First-principles data

- monoclinic TlAlPAs (space group #8): DFT (LDA) volume 24 Å³/atom
- monoclinic VSnS2Se2 (space group #6), at 6 GPa: HSE06+D3(BJ) volume 19 Å³/atom
- rhombohedral TaNiCo3Cu (space group #160): MACE-MPA-0 (machine-learned potential) volume 12 Å³/atom
- rhombohedral Na3Ag3Sb2 (space group #166), +1% uniaxial strain along [0001]: DFT (PBEsol) volume 25 Å³/atom
- NbCu (space group P4/mmm): DFT (r2SCAN) volume 15 Å³/atom
- monoclinic MgCu2SiSeTe3 (space group #8): DFT (PBEsol) volume 26 Å³/atom
- tetragonal MgHgSe2 (space group #122): BEEF-vdW volume 29 Å³/atom
- tetragonal Fe4Ni5 (space group #139): EAM (force field) volume 11 Å³/atom